Computed values

step H2O* + F* → HF* + OH* on the η2-CuAl(001) surface terminated by Al/Cu (setting b < c < a) / optB88-vdW//rev-vdW-DF2 (remark: the same calculation in rev-vdW-DF2 missed its lab check; a lower minimum lies just before the saddle) / activation energy Ea (reference: reactants adsorbed separately): 1.11 eV
PtSe2 under PtSSe (S-Pt-Se from the bottom), AbC AcB-stacked bilayer, site order bottom to top, uppercase = anion, coherently strained layers / rev-vdW-DF2 (remark: not checked against measurements; sensitive to the choice of valence shells) / d_int (distance between the layers' facing atomic planes): 2.767 Å
4H-SiC, Ru interstitial, μ_tot(q = 0) = 0 μB, μ_tot(q = -1) = 1 μB / r²SCAN + one-dimensional multiphonon theory with HSE06 coupling (remark: one charge is never the lowest (negative U); other routes probably dominate; such values missed their lab check badly, and real capture can be far faster) / direct NMP hole capture cross section, 300 K, charge state -1: 7e-22 cm²
gaseous Hf(OMe)4(PMe3), name: tetramethoxo(trimethylphosphine)hafnium / G0W0@ωB97X-D3(BJ)//ωB97X-D3(BJ) (remark: not checked against measurements) / binding energy of occupied level 19 counted down from the HOMO, degenerate levels counted once: 22.6 eV / binding energy of occupied level 20 counted down from the HOMO, degenerate levels counted once: 24.4 eV / binding energy of occupied level 21 counted down from the HOMO, degenerate levels counted once: 29.3 eV
the aqueous equilibrium [Sb(OH)6]⁻ + C3H4O4 ⇌ [Sb(C3H2O4)(OH)4]⁻ + 2 H2O, ligand, in any protonation state: malonate / PBE0-D3(BJ)/SMD//B3LYP-D4 with no outer waters (remark: not checked against measurements, and ωB97M-V/SMD's mean absolute error on binding constants is 9.3 log units) / log Keq at 25 °C: 6.7
ABC-type thermal ALD of Ni on Ni(111) (A = Ni(acac)2, B = O2, C = NH3), doses: 10 Pa for 2 s then 100 Pa for 10 s then 100 Pa for 10 s, with 5 s purges, acac: acetylacetonate / a mean-field microkinetic model on optB88-vdW//rev-vdW-DF2 (worse than guessing on published processes) (remark: this model missed its lab check; the model has no sink for the precursor's carbon, so any that stays limits growth; no sign that the precursor is stable; saturation is unsure, as dense layers rebuild the surface) / T_max of the ALD window (temperature scan from 50 to 400 °C): 400 °C
Pca2₁ ZrO2 with 6.25% Eu on cation sites, compensated by vacancies on 1.56% of O sites, fully relaxed Zr30Eu2O63 supercell, one special quasi-random structure / HSE06 / one third of the trace of the static dielectric tensor at fixed strain: 26.5 / static dielectric tensor component ε11 at fixed strain, with 1 along the long axis a: 21.0 / strain-clamped static dielectric constant εbb: 27.1 / κ along the polar axis c (static, fixed strain): 31.5
O vacancy near an interface of the Al2O3/SiO2/Si(001) stack, 2.6 Å from the lower Si(001) interface (interface 4) into the amorphous SiO2, bonded to 2 Si atoms / HISS (remark: one site in one model; the defect moves or rebonds away from this site; the same calculation in HSE06 missed its lab check) / effective correlation energy U_eff at charge state +1: -0.89 eV
Zr diffusion along the coincidence interface of Cu(111) with β-Si3N4(0001), near-coincidence 9:1 cell, rotated through 0°, Si3N4 layer under -0.3% and -0.3% in-plane strain / PBEsol (remark: the same calculation in r2SCAN missed its lab check; an idealized interface) / energy difference between substitutional Zr and the most stable state of Zr there: 0.28 eV / ΔE_int for Zr (interstitial or interstitialcy, relative to the most stable Zr state there): 0.51 eV
α-cristobalite SiO2(101) with 4.9 single silanols per nm², loss peak (mostly the Si-O stretch of O bonded to Ge and Si; the lower in wavenumber of 2 such) in the infrared difference spectrum (after less before, reacting groups only, field normal to the surface, 20 cm-1 line width) of the step Ge-O-H* + HfCl4 → Ge-O-HfCl3* + HCl (earlier: GeCl4 binds at O-H and loses Cl as HCl, then H2O replaces the grafted group's Cl with OH, releasing HCl (three times)), 1.6 nm² cell / r²SCAN+rVV10 (remark: not checked against measurements; the product may have lower forms) / IR intensity loss per cell (equivalent single line of the same peak height): 74 km/mol
zinc-blende GaAs (F-43m), As on Ga's site next to Se on As's site, charge +1, atom: Se with 3 Ga at 2.45 to 2.46 Å and 1 As at 3.02 Å, part of the defect / HSE06 ΔSCF on r²SCAN geometries (remark: such values missed their lab check, which had only other elements; one k-point can split like atoms by about 0.3 eV) / ΔEB(Se 3d) relative to Se_As (q = +1): -0.89 eV
amorphous Ga-Zn-O with Ga:Zn = 5:1, O atom (bonded to 2 Ga and 1 Zn at 1.84 to 1.92 Å), no defects, quench #5 / r2SCAN (remark: such values missed their lab check; a learned potential made the glass) / oxygen-17 quadrupolar coupling C_Q: 4.76 MHz / asymmetry ηQ of the quadrupole coupling tensor: 0.58
MoSi2 (I4/mmm), vacancy-assisted Co migration, replacing molybdenum, with a molybdenum-site vacancy as its partner / RPBE on r²SCAN geometries (remark: not checked against measurements; may not be converged with the cell's size) / vacancy–solute binding energy, positive for attraction: 0.17 eV
S diffusion into the Al/Co-terminated CoAl(110) surface, 1.5 S per nm², inward diffusion, most stable site on the surface to most stable site at 2.15–4.3 Å depth / r²SCAN+rVV10 + harmonic transition-state theory on rescaled rev-vdW-DF2 geometries and vibrations (remark: not checked against measurements; the slab may have a lower magnetic state; the saddle leads to a state with a displaced host atom) / log₁₀(k/s⁻¹) at 200 °C: -81.2 / log₁₀(k/s⁻¹) at 300 °C: -64.9 / log₁₀(k/s⁻¹) at 400 °C: -53.5
amorphous InGaZnO4, In atom (neighbours O at 2.08, 2.12, 2.14 and 2.20 Å; nearest metal Ga at 3.01 Å; 5.13 Å from the defect) with the most spin in its sphere at an O vacancy holding one H (charge 0; as H on metal; the missing O was bonded to 2 Ga and 2 Zn; nearest metals Zn at 1.7 Å, Zn at 2.0 Å, Ga at 2.2 Å, Ga at 2.4 Å and Zn at 3.4 Å) / HSE06 on r²SCAN geometries (remark: not checked against measurements; a learned potential made the glass; this method's Ga and In couplings were 30 to 70% too small in two measured radicals; the isotropic part lacks core polarization; this form is never the stable one in HSE06) / Fermi contact term for ¹¹⁵In: 1437 MHz / ¹¹⁵In A-tensor principal value (smallest by absolute value): 1353 MHz / principal value of A(¹¹⁵In) with the second-largest magnitude: 1357 MHz / largest-magnitude eigenvalue of the In-115 hyperfine matrix: 1601 MHz
detachment of the cod ligand from PtO(cod)* on Pt(111), with cod staying adsorbed, cod: 1,5-cyclooctadiene / RPBE//rev-vdW-DF2 (remark: a much lower path may exist; DFT didn't follow the whole path) / intrinsic activation energy of the surface step, from the adsorbed reactant: 2.47 eV
α-Al2O3 (R-3c), Cl at the O position paired with Cl at the O position, charge +1, spin 1/2, about C1 symmetry, nucleus: Cl with 3 Al at 2.13 to 2.31 Å, part of the defect, 2.79 Å from the atom with the most spin / PBEsol on HSE06 geometries (remark: this charge is never the stable one) / CQ(³⁵Cl): -13.6 MHz / site spin magnetisation (Voronoi-cell integration): 0.001 electrons
wurtzite BeO (P63mc), B on Be's site next to F on O's site, charge -2, C1 symmetry, atom: the defect's B, with 1 O and 4 Be as neighbours / r2SCAN / single-atom spring constant k_max along the stiffest direction with all other atoms clamped: 31.9 eV/Å² / intermediate principal value of the onsite force-constant tensor Φii (all other atoms clamped): 20.6 eV/Å² / on-site force constant along the softest direction (all other atoms fixed): 11.2 eV/Å²
gas-phase oxidative addition Ru(chd)(CO)2 + PH3 → RuH(PH2)(chd)(CO)2, chd: 1,3-cyclohexadiene / ωB97X-D3(BJ) / Hirshfeld atomic charge on ruthenium in reactant 1: 0.30 e / second reactant's reacting P–H bond length: 1.42 Å / Mayer's bond order for the reacting phosphorus-hydrogen bond in the second-listed reactant: 0.98 / Hirshfeld charge of the phosphorus atom in the second reactant: 0.02 e
reactant complex of the gas-phase ligand exchange TiCpCl3 + AlH3 → TiHCl3 + AlH2Cp, spin singlet / PBE0-D3(BJ)//ωB97X-D3(BJ) (remark: not checked against measurements) / ΔH(298 K) relative to separated reactants: -96.3 kJ mol⁻¹
Au, vacancy paired with Ga on a lattice site, at the global minimum of its migration energy profile / RPBE (remark: a rival form or path lies close; the same calculation in PBEsol missed its lab check) / relaxation volume ΔV_rel: -8.5 Å³
pristine GaN (10-10) facet, surface Ga atom (bonded to H and 3 N; 0.1 Å above the adsorbate-free surface's top heavy atom; one of 2 alike) beside reacted trisilylamine (split into H7NSi3 (on N) and 2 × H (on Ga)), surface coverage 1.01 nm⁻² / PBEsol ΔSCF on r²SCAN+rVV10 geometries (remark: its lab check passed, but had no case like this; its calibration, in a metal, may not carry over; other products may be lower) / BE(Ga 2p3/2) relative to E_vac of the surface prior to adsorption (single-line experimental calibration): 1121.83 eV
reaction SiH3N(CH3)2* → N(CH3)2* + SiH3* on Ru/Si-terminated CsCl-type RuSi(110) precovered with 7.2 Cl per nm², 0.97 nm² of surface per periodic cell / rev-vdW-DF2 (remark: this method missed its lab check on clean surfaces' barriers; the surface itself rearranges; the layer rearranges into a higher form than its reference, and a lower one may exist; the barrier may be too high, as the path starts above the reactants' lowest state; only an estimate, as no saddle converged) / intrinsic activation energy of the surface step, from the adsorbed reactant: 2.85 eV
C-type Y2O3, Y vacancy paired with N at the O position, charge +1, spin 1/2, on the Y site with 6 O at a mean 2.28 Å, about C1 symmetry, nucleus: Y with 6 O at 2.16 to 2.80 Å, 3.72 Å from the atom with the most spin / HSE06 / site spin magnetisation (Voronoi-cell integration): 0.002 electrons / PAW-sphere p spin population of the atom: 0.001 electrons / d contribution to the site's PAW-sphere spin magnetisation: 0.001 electrons